freestanding (011)-oriented monoclinic HfO2 (P21/c) thin film with a thickness of 8 cation layers, NH3 adsorbed on both faces, 3 per 37 Å² on each / r²SCAN+rVV10 (remark: not checked against measurements; sensitive to the arrangement of H; the k-mesh can miss a band edge) / ionization energy of the surface with the higher vacuum level 4.29 eV / IP (surface with the lower vacuum level) 4.18 eV / E_EA on the high-vacuum-level side of the film 0.82 eV / electron affinity of the surface with the lower vacuum level 0.71 eV / theoretical VBM–CBM gap (counting any surface states) 3.47 eV
a free-standing (111) film of 5 cation layers cut from monoclinic (P21/c) ZrO2, with 1 H2O taken up on each face per 49 Å² cell / one-shot HSE06 on r²SCAN+rVV10 orbitals and geometries (remark: this method missed its lab check; sensitive to the arrangement of H; the k-mesh can miss a band edge) / bulk-referenced ionization potential (average of the two surfaces) 7.78 eV
free-standing (001) slab of tetragonal (P42/nmc) Hf0.5Zr0.5O2 with 2 cation layers, indexed on a 3.6 × 3.6 × 5.2 Å cell, Hf and Zr in alternate planes, in-plane lattice relaxed, with areas as cut, bare, held to its symmetry / one-shot HSE06 on r²SCAN+rVV10 orbitals and geometries (remark: this method missed its lab check; keeps its phase only while its symmetry is held; the k-mesh can miss a band edge) / bulk-referenced ionization potential (average of the two surfaces) 8.72 eV